Simulation summary

compound & space group & case & method & result \\
\hline
WTiSn2Se8 & C2/m & -1% biaxial strain in the (001) plane & GGA-PBEsol & cell volume per atom 24.3 Å^3/atom \\
ordered WReS$_{2.5}$Te$_{1.5}$ & P3m1 & - & r2SCAN+D3(BJ) & computed energy gap 0.00 eV \\
Sc$_6$S$_2$OSe$_6$ & Imm2 & (001) biaxial strain, ε$_∥$ = -3.6%, ε$_⊥$ = 0 & HSE & computed energy gap 3.24 eV \\
Ni$_2$ZrGe$_3$ & I4/mmm & - & r²SCAN & N(E) within ~0.4 eV of E$_F$ 0.387 states/eV per atom \\